Q: What does DFT-PBEsol give for TaW₂Mo₅ (space group No. 139)?
A: The mean atomic volume is 15.6 Å³ per atom.

Q: What does MACE-MPA-0 (machine-learned potential) give for the (110) surface of Ag4CuIn (space group P4/mmm) (4.2 Å film)?
A: The surface formation energy is 0.71 J/m².

Q: What does rMS-RPBEl give for the BaRh₂B₂ (101) surface (space group No. 139) (thickness t = 7.3 Å) (remark: doubtful)?
A: The electronic DOS in a window of about ±0.2 eV centered on the Fermi energy is 0.353 states/eV per atom.

Q: What does HISS give for a sheet of HfTi₂VSe₈ (space group No. 10) (1 layer thick)?
A: The calculated band gap Eg is 0.00 eV.

Q: What does DFT-r2SCAN give for the (100) surface of CdHg2S3 (space group I-4m2) (8.3 Å film)?
A: The surface formation energy is 0.30 J/m².

Task: estimate the PET-OMat-S (machine-learned potential) result for the Ag₂SiSe₃ (010) surface (space group No. 14) (thickness t = 6.9 Å).
Answer: surface formation energy 0.15 J/m²

Q: What does DFT-PBEsol give for Ir substituting for Ru in RuCoNi2Al4 (space group P4/mmm) (1 in 4)?
A: The electronic DOS in a window of about ±0.4 eV centered on the Fermi energy is 0.435 states/eV per atom, the spin polarisation near the Fermi level is -3.47 %, the total spin moment ms of the cell is 2.269 μ_B and the highest spin moment of any atom is 0.485 μ_B.

Task: estimate the DFT (LDA) result for a neutral copper interstitial in Sn₂Ge₅Si₅ (space group No. 115) (48-atom supercell, referenced to the pure elements).
Answer: E_form 1.50 eV

Q: What does DFT-PBEsol give for substitutional manganese on the tungsten site (site 1 of 2) in ordered W₁.₅Mo₁.₅Al (space group No. 25) (1 in every 12 substituted)?
A: The substitution energy E_sub is 0.36 eV.

Q: What does DFT-r2SCAN give for substitutional iron on the nickel site (5-fold site) in Sr₂MnNi₃Ge₄ (space group No. 21) (1 in every 9 substituted)?
A: The electronic DOS in a window of about ±0.4 eV centered on the Fermi energy is 0.563 states/eV per atom, the spin polarisation near the Fermi level is 0.17 %, the total spin moment ms of the cell is 12.71 μ_B and the highest spin moment of any atom is 3.760 μ_B.

Task: estimate the r2SCAN+D3(BJ)-ATM+SOC result for Hg2Zn3S4Se (space group I-4m2).
Answer: CBM effective mass 0.11 m_e

Q: What does DFT-r2SCAN give for the BaY₂S₃ (101̄0) surface (space group No. 164) (thickness t = 3.4 Å)?
A: The surface formation energy is 1.24 J/m².